Calculated properties

At the hybrid DFT (HSE06) level, Co_Mg in rock salt magnesium monoxide (remark: this method missed its lab check) shows a most positive stable charge of 2 e and a lowest stable defect charge state of -1 e.
At the ωB97M-V//ωB97X-D3(BJ) level, the gas-phase ion-pair formation e⁻ + Mo(EtCp)(CO)2(NO) → Mo(EtCp)(CO)2⁺ (rearranged) + NO⁻ + e⁻ (remark: not checked against measurements; far from the other functionals; a ground state's spin is unsure) shows a thermodynamic threshold (T = 0 K) of 9.54 eV.